DFT results

HISS run on As₅PSc₆ (C2/m), (010)-oriented surface, 17.1 Å film finished: density of states within about 0.2 eV of the Fermi level = 0.109 states/eV per atom
LDA run on Mg6Si2N (Fm-3m), (111) surface, 14.6 Å film finished: density of states within about 0.2 eV of the Fermi level = 0.242 states/eV per atom
HSE06 run on Cu₂Ti (P6/mmm), (101̄0)-oriented surface, 7.3 Å film finished: density of states within about 0.2 eV of the Fermi level = 0.777 states/eV per atom
PBEsol run on CoNi₃Pt₂ (Cm), (010)-oriented surface, 5.3 Å film finished: density of states within about 0.2 eV of the Fermi level = 1.420 states/eV per atom, spin polarisation near the Fermi level = -68.20 %, largest spin moment on one atom = 2.015 μB
HISS run on Mg₂Sr₃ (P4/mmm), (101)-oriented surface, 12.3 Å film (remark: doubtful) finished: density of states within about 0.2 eV of the Fermi level = 0.776 states/eV per atom
r²SCAN run on Y2Ni3Cu (P63/mmc), (10-10) surface, 8.8 Å film finished: density of states within about 0.2 eV of the Fermi level = 0.687 states/eV per atom
r2SCAN+rVV10+SOC run on Y5Sc4Rh4 (I4/m), (101) surface, 11.8 Å film finished: density of states within about 0.2 eV of the Fermi level = 0.816 states/eV per atom
r2SCAN+D3(BJ) run on Se₈SnTi₂Zr (C2/m), ultrathin sheet, 2 layers (remark: doubtful: the cells may differ in a second way, such as a distortion that only some of them made, so their differences needn't come from the stated change) finished: density of states within about 0.2 eV of the Fermi level = 0.103 states/eV per atom
vdW-DF3-opt1 run on LaNi₄Y₂Zn₂ (C2/m), (010)-oriented surface, 8.2 Å film finished: density of states within about 0.2 eV of the Fermi level = 0.884 states/eV per atom
r2SCAN+rVV10 run on Al₆CoGe₂ (P6̄2m), (101̄0)-oriented surface, 17.2 Å film finished: density of states within about 0.2 eV of the Fermi level = 0.264 states/eV per atom
HSE06 run on Ni₂SbSn, (010) slab, about 10 Å thick (on the ordered crystal's own axes), with Ge for the outermost Sn finished: density of states within about 0.2 eV of the Fermi level = 0.355 states/eV per atom
PBEsol run on S₅Sn₄ (I4/m), (001)-oriented surface, 5.5 Å film finished: density of states within about 0.2 eV of the Fermi level = 0.409 states/eV per atom
r²SCAN run on CuMo₂Ru (P4mm), (110)-oriented surface, 6.7 Å film finished: density of states within about 0.2 eV of the Fermi level = 1.077 states/eV per atom
LDA run on CuHfSc₂ (P4/mmm), (110)-oriented surface, 4.4 Å film finished: density of states within about 0.2 eV of the Fermi level = 1.138 states/eV per atom
HSE06 run on AsFeMn (P6̄2m) finished: density of states within about 0.2 eV of the Fermi level = 0.272 states/eV per atom, spin polarisation near the Fermi level = 23.49 %, largest spin moment on one atom = 3.841 μB [experimental value: AsFeMn (tetragonal, P4/nmm): ordered moment = 3.6 μB (for Mn, 290 K)]
r2SCAN+SOC run on LaMg₂Zn₂ (I4/mmm), (100)-oriented surface, 4.3 Å film finished: density of states within about 0.2 eV of the Fermi level = 0.985 states/eV per atom
AM05 run on Ge₂RhYZn (I4̄m2), (100)-oriented surface, 6.0 Å film (remark: doubtful) finished: density of states within about 0.2 eV of the Fermi level = 0.567 states/eV per atom
r2SCAN+SOC run on HfRhGe (P-62m) finished: density of states within about 0.2 eV of the Fermi level = 0.568 states/eV per atom
HISS run on Au₃In₃PdSn₃ (P3m1), (112̄0)-oriented surface, 6.7 Å film finished: density of states within about 0.2 eV of the Fermi level = 0.412 states/eV per atom
SOGGA run on AgCu₃, (110) slab, about 8 Å thick ({100} on the underlying cubic axes), with Pt for the outermost Ag (remark: doubtful) finished: density of states within about 0.2 eV of the Fermi level = 0.294 states/eV per atom
r²SCAN run on IrScTi (P6̄2m), (101̄0)-oriented surface, 3.8 Å film finished: density of states within about 0.2 eV of the Fermi level = 0.853 states/eV per atom
HSE12 run on BiCoCuSn (P3m1), (112̄0)-oriented surface, 6.1 Å film finished: density of states within about 0.2 eV of the Fermi level = 0.369 states/eV per atom
vdW-DF2 run on BiTeU (P4/nmm) finished: density of states within about 0.2 eV of the Fermi level = 1.156 states/eV per atom, spin polarisation near the Fermi level = 80.09 %, largest spin moment on one atom = 2.608 μB
PBEsol+SOC run on FeLaP₂Ru (I4̄m2), (100)-oriented surface, 3.9 Å film (remark: doubtful) finished: density of states within about 0.2 eV of the Fermi level = 0.811 states/eV per atom
PBEsol run on Co3In2O8 (C2/m), (110) surface, 4.9 Å film finished: density of states within about 0.2 eV of the Fermi level = 0.559 states/eV per atom, spin polarisation near the Fermi level = -84.58 %, largest spin moment on one atom = 1.637 μB
PBEsol run on Co₂FeNi₂Pt₃ (P4mm), (110)-oriented surface, 9.4 Å film finished: density of states within about 0.2 eV of the Fermi level = 1.295 states/eV per atom, spin polarisation near the Fermi level = -58.19 %, largest spin moment on one atom = 3.005 μB
PBEsol run on Ca₃Cu₄Ga₄ (I4̄3m), (100)-oriented surface, 11.2 Å film finished: density of states within about 0.2 eV of the Fermi level = 0.670 states/eV per atom
r²SCAN run on CrRh₄Ti₅ (P4/mmm), (101)-oriented surface, 11.7 Å film (remark: doubtful) finished: density of states within about 0.2 eV of the Fermi level = 0.619 states/eV per atom, spin polarisation near the Fermi level = 12.03 %, largest spin moment on one atom = 3.364 μB
r2SCAN+D3(BJ)-ATM run on Ca₄InZn₃ (I4/mmm) finished: density of states within about 0.2 eV of the Fermi level = 0.545 states/eV per atom
HISS run on Hf₂Ru (P4/mmm), (110)-oriented surface, 4.5 Å film finished: density of states within about 0.2 eV of the Fermi level = 0.703 states/eV per atom
optB88-vdW run on AlTa (I4₁/amd) finished: density of states within about 0.2 eV of the Fermi level = 0.576 states/eV per atom, mean Fermi velocity = 4.905 10⁵ m/s
r²SCAN run on CoPdPtV (I4̄m2), (100)-oriented surface, 3.7 Å film (remark: doubtful) finished: density of states within about 0.2 eV of the Fermi level = 0.793 states/eV per atom, spin polarisation near the Fermi level = 24.36 %, largest spin moment on one atom = 1.807 μB